{"formula": "gas-phase reaction Hf(MeCp)2(CH3)2 + SiH(NH2)3 → HfH(MeCp)(CH3)2 + Si(NH2)3(cyclo[C(CH3)CHCHCHCH])", "case": "second reactant: a molecular model of a hydride on nitride; surface modeled: silicon nitride", "xc": "PBE0-D3(BJ)//ωB97X-D3(BJ)", "remark": "not checked against measurements", "enthalpy change from reactants to products at 298 K [kJ/mol]": 186.6}
{"formula": "0.25 ML O(hcp)/Ru(0001)-(2×2)", "case": "C atom (bonded to 3 H and C) of intact adsorbed BuPO3H2, coverage 0.57 × 10¹⁴ cm⁻²", "xc": "PBEsol ΔSCF on r2SCAN+rVV10 geometries", "remark": "its lab check passed, but had no case like this", "C 1s core-level binding energy relative to EF (calibrated against one experimental peak) [eV]": 284.06}
{"formula": "reaction AlH(CH3)2* → AlH(CH3)* + CH3* on Al/Ni-terminated NiAl(110) precovered with 3.0 (EtCp) per nm²", "case": "slab cell with a surface area of 1.64 nm²", "xc": "rev-vdW-DF2", "remark": "the saddle has no imaginary mode on a rigid slab", "Al–C distance in the transition state, breaking bond [Å]": 2.85, "net QTAIM charge on the adsorbate in the transition state [e]": -0.08, "ZPE correction to Ea,fwd [eV]": -0.03}
{"formula": "amorphous In-Ga oxide (In:Ga = 1:5)", "case": "O atom (bonded to 1 In and 2 Ga at 1.81 to 2.08 Å), defect-free, quenched sample 7", "xc": "LAK on r2SCAN geometries", "remark": "such values missed their lab check; a learned potential made the glass", "electric quadrupole coupling constant C_Q of the O-17 nucleus [MHz]": 5.31}
{"formula": "anatase (TiO2)", "case": "Au incorporated on the Ti sublattice, each chemical potential set to the energy per atom of the pure element", "xc": "HSE06 hybrid DFT", "remark": "a hybrid suits this metal reservoir poorly; not checked against measurements", "defect formation enthalpy with the Fermi energy at midgap [eV]": 12.11, "ground-state defect charge for EF − EV = Eg/2 [e]": 1, "formation energy (charge +1, Fermi level at VBM) [eV]": 10.27, "formation energy (charge -1, Fermi level at VBM) [eV]": 14.24, "formation energy (charge -3, Fermi level at VBM) [eV]": 19.73}
{"formula": "amorphous Ga-Zn oxide (Ga:Zn = 1:1)", "case": "O atom (bonded to 2 Ga and 2 Zn; 3.55 Å from the defect) at interstitial H (charge +1; as a hydroxyl; nearest metals Zn at 2.3 Å, Zn at 2.4 Å, Zn at 2.4 Å, Zn at 2.6 Å and Ga at 3.6 Å)", "xc": "r2SCAN meta-GGA", "remark": "not checked against measurements; a learned potential made the glass; without the cell's charged background, about 0.2 eV higher per unit of positive charge; with the core hole its sign may differ", "initial-state contribution to the O 1s binding energy shift from the average over O atoms in the defect-free film [eV]": 0.15, "initial-state chemical shift of the O 1s XPS binding energy from the same atom's defect-free value [eV]": 0.10}
{"formula": "Al(N(CH3)2)(C2H5)2/Al-terminated D0₂₃-ZrAl3(110)", "xc": "optB88-vdW//rev-vdW-DF2", "remark": "the same calculation in rev-vdW-DF2 missed its lab check on binding energies; some starts fell apart, so it may be short-lived", "G_ads (harmonic), 10 Pa, 200 °C [eV]": -0.57, "G_ads (harmonic), 10 Pa, 300 °C [eV]": -0.26, "G_ads (harmonic), 10 Pa, 400 °C [eV]": 0.05}
{"formula": "Au(100) slab, initially bare, with H surface coverage of 3.0 atoms per square nanometre", "case": "1.34 nm² slab cell", "xc": "r2SCAN+rVV10", "remark": "this method missed its lab check on level shifts", "work function (WF) [eV]": 5.15, "change in work function from the unmodified surface [eV]": 0.02}
{"formula": "(110) surface of CuCl", "case": "reaction Cu(CH3)* → Cu vacancy + Cu(CH3)(g) at a top Cu atom (originally bonded to 3 Cl), 1.60 nm² slab cell", "xc": "ωB97M-V//r2SCAN+rVV10", "remark": "not checked against measurements; the whole slab distorted, so it may not be the real surface", "desorption energy of the volatile etch product [eV]": 2.45}
{"formula": "Mg(C4H3O6)(H2O)4⁻ (aq)", "case": "octahedral, singlet, ligand bound by 1 alcohol O and 1 alcohol OH, protonated at coordinated alcohol O; ligand, in any protonation state: L-tartrate", "xc": "ωB97M-V/SMD//B3LYP-D4 with 12 explicit outer waters", "total intrinsic atomic orbital (IAO) charge on the outer waters [e]": -0.24}
{"formula": "BiSbTe3", "sg": "No. 10", "case": "Zr incorporated on the Sb sublattice, ordered alloy", "xc": "DD-RSH-CAM + a hydrogenic model with r2SCAN's band mass", "remark": "an unsure finite-size correction; spin-orbit coupling matters here, and is left out; less sure for a partly filled d or f shell; this method missed its lab check", "(0/1+) donor level above the valence band [eV]": 0.47, "(0/1+) donor level below the conduction band [eV]": 0.00}
{"formula": "β-phase Si3N4(0001) at coverages of 6.0 NH2 nm⁻² and 6.0 NH nm⁻²", "case": "reaction Al-N-H* + Ti(NMe2)4 → Al-N-Ti(NMe2)3* + HNMe2 (next cycle's ligand exchange; following N-H* + AlMe3 → N-AlMe2* + CH4 and then N-AlMe2* + NH3 → N-AlMe(NH2)* + CH4 and then N-AlMe(NH2)* + NH3 → N-Al(NH2)2* + CH4; the grafted Al is bonded to one N and two NH2 of the surface), A_cell = 1.50 nm²", "xc": "r2SCAN+rVV10", "equilibrium length of the product's newly created Ti-N bond [Å]": 1.91}
{"formula": "monoclinic HfO2", "sg": "P21/c", "case": "Br on O's site, charge +2, spin 1/2, on the O site with 3 Hf at a mean 2.08 Å, about C1 symmetry, nucleus: O with 3 Hf at 2.12 to 2.30 Å and 1 Br at 2.34 Å, with the most spin", "xc": "HSE06 hybrid DFT", "remark": "this charge is never the stable one", "¹⁷O A-tensor eigenvalue of smallest magnitude [MHz]": 39.6, "oxygen-17 hyperfine interaction tensor eigenvalue with the middle absolute value [MHz]": 40.6, "oxygen-17 hyperfine interaction tensor eigenvalue farthest from zero [MHz]": -238, "core contribution to the ¹⁷O Fermi contact term [MHz]": 80.0}
{"formula": "F-43m InSb containing 2.3×10²⁰ cm⁻³ of Zn_In defects (1.56% of In sites)", "case": "neutral dopants in a periodic supercell, lattice constants fixed at the undoped r2SCAN+rVV10 values, without SOC", "xc": "r2SCAN meta-GGA", "remark": "the same calculation in HSE06 missed its lab check", "theoretical host band gap change from the same number of free holes alone (jellium countercharge, no dopant atoms) [eV]": 0.002, "upward shift of the absorption onset energy (pristine host, same hole density, uniform neutralising background) [eV]": 0.259, "m*_opt (undoped host + jellium, same hole concentration) [mₑ]": 0.365, "unscreened free-carrier plasma energy of the dopant-free host under p-type jellium doping to the same carrier concentration [eV]": 0.922}
{"formula": "(101)-oriented alpha-cristobalite SiO2 with 4.9 Q3 Si-OH surface sites per nm²", "case": "band of the O-H stretch of OH bonded to Ge (one mode per cell) at the reacting site before the step Ge-O-H* + HfCl4 → Ge-O-HfCl3* + HCl (earlier: GeCl4 binds at O-H and loses Cl as HCl, then H2O replaces the grafted group's Cl with OH, releasing HCl (three times)), 1.6 nm² per periodic cell", "xc": "DFT (PBEsol)", "mean bond distance of the stretching bonds [Å]": 0.974}
{"formula": "amorphous InGaZnO_x (In/Ga/Zn molar ratio 4/1/1)", "case": "In atom (bonded to 5 O; 3.36 Å from the defect) at an O vacancy holding two H (charge 0; as two H on metals; the missing O was bonded to 4 In; nearest metals In at 2.1 Å, In at 2.2 Å, In at 2.3 Å, In at 2.4 Å and Ga at 3.2 Å)", "xc": "r2SCAN meta-GGA", "remark": "not checked against measurements; a learned potential made the glass; with the core hole its sign may differ", "initial-state contribution to the In 1s binding energy shift from the average over In atoms in the defect-free film [eV]": 0.05, "initial-state chemical shift of the In 1s XPS binding energy from the same atom's defect-free value [eV]": 0.04}
{"formula": "near-interfacial Si_i defect in a SiO2/Si3N4 stack", "case": "1.8 Å into the amorphous SiO2 from interface 1, bonded to 1 N + 2 O + 1 Si at charge +2, bonded to 2 O + 2 Si at charge 0", "xc": "TASK", "remark": "one site in one model; a metastable level in HSE06; includes a wider rearrangement of the stack; the defect moves or rebonds away from this site; not converged with the cell's size; the same calculation in HSE06 missed its lab check", "+2/+1 trap level above the valence band edge of amorphous Si3N4 [eV]": 1.66}
{"formula": "the reaction SiH3CH3* → CH3* + SiH3* on Si-terminated PtSi(011) (axes b < a < c) precovered with 3.8 CH3 per nm²", "case": "1.58 nm² cell", "xc": "RPBE//rev-vdW-DF2", "remark": "the reactant is unbound in this method, so this means little", "barrier height from the adsorbed reactant to the transition state [eV]": 1.64}
{"formula": "6-atom Al nanocluster on a single-layer 1T-HfS2 nanosheet", "case": "most stable structure located, not reacted with the substrate", "xc": "rev-vdW-DF2", "remark": "the same calculation in r2SCAN+rVV10 missed its lab check; a larger cell may hold a lower, longer shape", "binding energy per atom relative to isolated adatoms (positive = bound) [eV]": -0.10, "energy required to detach a single atom from the cluster onto the bare surface as an isolated adatom [eV]": 0.06, "energy per atom above the bulk-metal reference [eV]": 0.91, "E_bind per atom, free-atom reference (positive = stable) [eV]": 2.44, "energy required to break up into separate 3- and 3-atom clusters on the surface [eV]": -0.06}
{"formula": "HF2⁻-induced Si-Si cleavage of Si(OSiH3)(SiH3)2-SiH3 in water (a cluster model of the Si side of the Si/native oxide interface)", "case": "3 additional explicit water molecules, 1 M etchant, associative mechanism", "xc": "LC-ωPBE-D3(BJ)/SMD//B3LYP-D4", "remark": "this method missed its lab check; the change with temperature is unreliable", "log10 of the per-bond transition state theory rate in s⁻¹ at 80 °C in 1 M etchant": -3.1}
{"formula": "HfZrO4", "sg": "Pc", "case": "La on Hf's site next to W on Hf's site, polar orthorhombic phase, Hf and Zr in alternate (001) planes, charge -2, spin 3/2, about C1 symmetry, nucleus: Zr with 7 O at 2.08 to 2.22 Å, 3.43 Å from the atom with the most spin", "xc": "HSE06 hybrid DFT", "net spin within the atom's Voronoi cell [electrons]": 0.009, "PAW-sphere s spin population of the atom [electrons]": 0.004, "Nd↑ − Nd↓ in the atom's PAW sphere [electrons]": 0.007}
{"formula": "Cu", "sg": "No. 225", "case": "Sb diffusing by the vacancy mechanism, substitutional on the Cu site, paired with V_Cu", "xc": "r2SCAN meta-GGA", "q_Bader(Sb) at the transition state [e]": 0.12, "transition-state antimony magnetic moment [μB]": 0, "defect relaxation volume in the saddle-point configuration [Å3]": 8.9, "d_min(Sb-Cu) at the TS [Å]": 2.56}
{"formula": "atomic H adsorbed on Ni-terminated δ-Ni2Si(100) (axes b < a < c) precovered with 5.7 I per nm²", "case": "1.05 nm² cell", "xc": "RPBE//rev-vdW-DF2", "remark": "the same calculation in rev-vdW-DF2 missed its lab check on clean surfaces", "formation energy relative to H2(g) [eV]": 0.05, "adsorption energy penalty vs. the clean surface (positive = weaker binding) [eV]": 0.23}
{"formula": "rutile SnO2", "sg": "P42/mnm", "case": "Au on Sn's site, net spin 1 μB at charge 0 and 2 μB at charge -1", "xc": "HSE06 hybrid DFT", "remark": "the spin is unsure", "(1−/0) acceptor level above the valence band [eV]": 2.53, "(1−/0) acceptor level below the conduction band [eV]": 0.33}
{"formula": "bare, unpassivated (-111) surface of the monoclinic polymorph of ZrO2", "case": "O atom (in CH3O; bonded to C, and to 2 Zr of the surface) of reacted SiMe3(OMe) (split into C3H9Si (on O) and CH3O (on Zr)), coverage 0.75 × 10¹⁴ cm⁻²", "xc": "HSE06 ΔSCF on r2SCAN+rVV10 geometries", "remark": "not checked against measurements; other products may be lower", "core-level O 1s binding-energy shift (relative to O bonded to C and Si in gaseous SiMe3(OMe)) [eV]": -1.59}
{"formula": "4H-SiC", "case": "vacancy–S complex (V_Si–S_C), 4H polytype, charge +1, spin 3/2, on the hexagonal site of Si and the quasi-cubic site of C, about Cs symmetry, nucleus: C with 3 Si at 1.84 to 1.85 Å, with the most spin, mean of 3 alike", "xc": "r2SCAN on HSE06 geometries", "remark": "a state with opposed spins is lower; the ground state is unsure; in a test radical the isotropic part was over 25% off the all-electron value", "¹³C isotropic hyperfine parameter a_iso [MHz]": 52.0, "anisotropic ¹³C HFC A_aniso (A∥ = A_iso + 2A_aniso) [MHz]": 21.6}
{"formula": "a 2-atom Mg cluster on TiN(111), with a full layer of F in the places of the next N", "case": "unreacted with the surface", "xc": "DFT (PBEsol)", "remark": "the same calculation in r2SCAN+rVV10 missed its lab check; an idealized termination", "ΔE(upright or heaped − flat-lying) [eV]": -0.02}
{"formula": "Re-doped β-Ga2O3 (C2/m, 8.33% of Ga sites substituted, 3.2×10²¹ cm⁻³)", "case": "periodic neutral impurity centers, 6 O in the first coordination shell, pristine r2SCAN lattice vectors, non-SOC calculation", "xc": "LAK on r2SCAN geometries", "remark": "not checked against measurements; dopant states pin the Fermi level, so the carrier count is an estimate", "theoretical first moment of the majority-spin Re d-derived in-gap band, measured from the VBM [eV]": 2.67, "theoretical onset of the majority-spin Re d-derived gap states above the VBM [eV]": 2.35, "theoretical upper edge of the majority-spin rhenium d level in the band gap above the valence-band maximum [eV]": 3.07, "occupancy of the majority-spin Re d-like gap state [%]": 100, "Re character of the majority spin in-gap Re d level [%]": 78}
{"formula": "GaN (gallium nitride)", "case": "Mn–Al complex (Mn_Ga–Al_Ga), charge 0, spin 2, about Cs symmetry, nucleus: Ga with 4 N at 1.94 to 1.97 Å, 3.15 Å from the atom with the most spin, mean of 2 alike", "xc": "HSE06 hybrid DFT", "remark": "the isotropic part lacks core polarization", "⁶⁹Ga principal hyperfine coupling constant (smallest in magnitude) [MHz]": 10.4, "⁶⁹Ga A-tensor eigenvalue of intermediate magnitude [MHz]": 10.7, "largest-magnitude principal value of the ⁶⁹Ga hyperfine tensor [MHz]": 12.7}
{"formula": "polar orthorhombic (Pca21) Hf0.75Zr0.25O2 with Mg on 3.12% of the cation sites and compensating vacancies on 1.56% of the O sites", "case": "stress-free, one quasi-random Hf23Zr8MgO63 cell, uniform polarization reversal with oxygen crossing the cation planes, through Pbcm", "xc": "DFT-LDA", "remark": "not checked against measurements", "switching barrier Eb [meV per formula unit]": 149.5, "E_reversed − E_initial (dopants fixed in place) [meV per formula unit]": -2.1, "switched charge density along c divided by two (Ps) [μC cm⁻²]": 66.1}
{"formula": "interstitial O near the a-HfO2/a-InGa3Zn2O8 interface", "case": "0.3 Å into amorphous InGa3Zn2O8 from interface 1, bonded to 1 O + 2 Zn at charge +1 and to 2 Hf + 2 Zn at charge -2", "xc": "r2SCAN meta-GGA", "remark": "one site in one model; a metastable level in HSE06; the glass itself may hold the carrier; includes a wider rearrangement of the stack; the same calculation in HSE06 missed its lab check", "0/-1 trap level above the valence band edge of amorphous InGa3Zn2O8 [eV]": 1.46, "-1/-2 trap level above the valence band edge of amorphous InGa3Zn2O8 [eV]": 0.77}
{"formula": "amorphous InGaZnO_x (In/Ga/Zn molar ratio 3/1/2)", "case": "O atom (of a hydroxyl; neighbours Zn at 1.88 Å (which has 4 O), Zn at 1.97 Å (5 O); H at 0.972 Å; 0.97 Å from the defect) at interstitial H (charge +1; as a hydroxyl; nearest metals Zn at 2.3 Å, Zn at 2.5 Å, Zn at 2.8 Å, Ga at 3.1 Å and Zn at 3.1 Å)", "xc": "r2SCAN with a full core hole", "remark": "such values missed their lab check; a learned potential made the glass", "oxygen K-edge absorption threshold shift ΔE relative to the same atom in the absence of the defect [eV]": 2.33, "defect-induced shift of the same atom's O K-edge absorption centroid [eV]": 1.11}